When an O atom (bonded to 2 In and 2 Zn; 3.42 Å from the defect) at an O vacancy holding one H (charge +1; as H on metal; the missing O was bonded to 4 In; nearest metals In at 2.0 Å, In at 2.3 Å, In at 2.4 Å, In at 2.4 Å and In at 3.4 Å) in a-InGaZnO (In:Ga:Zn = 3:1:2) is calculated with r²SCAN (remark: such values missed their lab check; a learned potential made the glass; the structure isn't a minimum in HSE06; includes a lasting rearrangement of the glass), the ¹⁷O quadrupole coupling constant (C_Q) is 2.41 MHz and the asymmetry ηQ of the quadrupole coupling tensor is 0.46.
When an O atom (bonded to 1 In, 1 Ga and 1 Zn at 1.87 to 2.10 Å) in low-density non-crystalline InGaZnO4 (mass density 5.24 g/cm³) (pristine, quenched model 4) is calculated with r2SCAN with semicore states (remark: such values missed their lab check; a learned potential made the glass), the ¹⁷O quadrupole coupling constant (C_Q) is 4.28 MHz.
We ran r2SCAN with semicore states on an O atom (bonded to 3 Zn at 1.86 to 1.92 Å) (the lower in coupling of 2 such) in a-InGaZnO (In:Ga:Zn = 1:3:6) (pristine, quenched model 1) (remark: such values missed their lab check; a learned potential made the glass) and found that its ¹⁷O quadrupole coupling constant (C_Q) is 3.58 MHz.
We ran LAK on r2SCAN geometries on an O atom (bonded to 1 In and 3 Zn at 2.00 to 2.11 Å) in a-InGaZnO (In:Ga:Zn = 1:1:4) (pristine, quenched model 1) (remark: such values missed their lab check; a learned potential made the glass) and found that its ¹⁷O quadrupole coupling constant (C_Q) is 3.10 MHz.